DFT results

Crystal & Space group & Case & Method & D(E) averaged from about 0.4 eV below to about 0.4 eV above EF [states/eV per atom] \\
\hline
Mg₁₄CuAl & P6̄m2 & neutral aluminum self-interstitial (Alᵢ), 48 atoms per supercell & MS0 & 0.352 \\